Formula; Symmetry; Case; Method; Result
rhombohedral ScAl2CON; R-3m; -; r2SCAN; "Sc-projected ⟨ωph⟩ 268 cm^-1; Al-projected ⟨ωph⟩ 405 cm^-1; C-projected ⟨ωph⟩ 599 cm^-1; O-projected ⟨ωph⟩ 462 cm^-1; N-projected ⟨ωph⟩ 589 cm^-1"
tetragonal CaMn2F6; P42/mnm; T = 300 K; r2SCAN+U; "ω at 50% κph accumulation 76 cm^-1; ω at 90% κph accumulation 198 cm^-1"